DFT results

We ran HSE06 on tetragonal strontium tungsten oxide (+1.5% [110] uniaxial strain) and found that its calculated lowest direct band-gap energy E_dir is 6.037 eV.
When La2W4Pb3SiC2 (I4mm, #107) is calculated with LAK, the average DOS within approximately ±0.4 eV of the Fermi level is 0.479 states/eV per atom.
When SnSi5C2 (Amm2, #38) is calculated with GFN1-xTB (tight binding) (remark: doubtful: it relaxed to a cell whose proportions differ from the given one's by over 8%), the calculated bandgap energy is 0.00 eV.
We ran PET-OMat-S (machine-learned potential) on Ti2VSi3 (Amm2, #38) (biaxially strained by +1.6% in the (100) plane, cell otherwise fixed) and found that its lowest zone-centre optic mode frequency (negative when imaginary) is 139.8 1/cm.